Computed values

LAK with a full core hole on r2SCAN geometries predicts that the O atom (of those within 4 Å) whose 1s level changes most at an O vacancy (charge 0) in am-In2O3 (remark: such values missed their lab check; a learned potential made the glass; most sites may ionize in a larger cell; some sites aren't minima in HSE06; some sites include a lasting rearrangement of the glass) has an O K-edge NEXAFS centroid position (528 to 548 eV, broadened by 1 eV, energy axis calibrated on the experimental ZnO peak, mean of 21 absorbing sites) of 538.14 eV, a min E_centroid across 21 sites for O K-edge XAS (528–548 eV, 1 eV broadening, calibrated on the measured ZnO peak) of 537.61 eV, an O K-edge absorption centroid (528–548 eV, 1 eV broadening, calibrated to the measured ZnO peak, maximum over 21 sites) of 538.62 eV, an O K-edge centroid scatter (1σ, 21 sites) of 0.25 eV, an O K-edge NEXAFS centroid position (528 to 548 eV, broadened by 1 eV, energy axis calibrated on the experimental ZnO peak, mean of the 8 absorbing sites with a first coordination shell of 3 In) of 538.18 eV and an O K-edge NEXAFS centroid position (528 to 548 eV, broadened by 1 eV, energy axis calibrated on the experimental ZnO peak, mean of the 13 absorbing sites with a first coordination shell of 4 In) of 538.11 eV. LAK with a full core hole on r2SCAN geometries gives a random O atom in am-Ga2O3 (defect-free) (remark: such values missed their lab check; a learned potential made the glass) an O K-edge NEXAFS centroid position (528 to 548 eV, broadened by 1 eV, energy axis calibrated on the experimental ZnO peak, mean of the 56 absorbing sites with a first coordination shell of 3 Ga) of 538.94 eV and an O K-edge NEXAFS centroid position (528 to 548 eV, broadened by 1 eV, energy axis calibrated on the experimental ZnO peak, mean of the 5 absorbing sites with a first coordination shell of 4 Ga) of 538.96 eV. r2SCAN with a full core hole predicts that the O atom (of those within 4 Å) whose 1s level changes most at an O vacancy (charge +2) in a-InZnO (In:Zn = 5:1) (remark: such values missed their lab check; a learned potential made the glass; some sites aren't minima in HSE06; some sites include a lasting rearrangement of the glass) has a centroid of the O K-edge X-ray absorption spectrum from 528 to 548 eV, broadened by 1 eV, aligned to the experimental peak of ZnO and averaged over the 4 O sites coordinated by 2 In and 1 Zn of 538.51 eV, an O K-edge NEXAFS centroid position (528 to 548 eV, broadened by 1 eV, energy axis calibrated on the experimental ZnO peak, mean of the 7 absorbing sites with a first coordination shell of 3 In) of 538.13 eV, a centroid of the O K-edge X-ray absorption spectrum from 528 to 548 eV, broadened by 1 eV, aligned to the experimental peak of ZnO and averaged over the 8 O sites coordinated by 3 In and 1 Zn of 538.15 eV, an O K-edge NEXAFS centroid position (528 to 548 eV, broadened by 1 eV, energy axis calibrated on the experimental ZnO peak, mean of the 13 absorbing sites with a first coordination shell of 4 In) of 538.11 eV, a ΔE_onset at the O K absorption edge (same atom, with defect minus without), mean over 34 sites of -0.22 eV and a defect-induced shift of the O K-edge XAS onset for the same atom (lowest of 34 sites) of -1.16 eV. r2SCAN with a full core hole gives the O atom (of those within 4 Å) whose 1s level changes most at an O vacancy (charge +2) in amorphous In-Ga-Zn oxide (In:Ga:Zn = 4:2:3) (remark: such values missed their lab check; a learned potential made the glass; some sites aren't minima in HSE06; some sites include a lasting rearrangement of the glass) an O K-edge NEXAFS centroid position (528 to 548 eV, broadened by 1 eV, energy axis calibrated on the experimental ZnO peak, mean of the 3 absorbing sites with a first coordination shell of 3 In) of 538.10 eV, a centroid of the O K-edge X-ray absorption spectrum from 528 to 548 eV, broadened by 1 eV, aligned to the experimental peak of ZnO and averaged over the 3 O sites coordinated by 3 In and 1 Zn of 538.14 eV, a ΔE_onset at the O K absorption edge (same atom, with defect minus without), mean over 24 sites of -0.05 eV, a defect-induced shift of the O K-edge XAS onset for the same atom (lowest of 24 sites) of -1.61 eV, a defect-induced shift of the O K-edge XAS onset for the same atom (highest of 24 sites) of 0.98 eV and a 1σ spread in the O K-edge onset shift across 24 sites of 0.64 eV.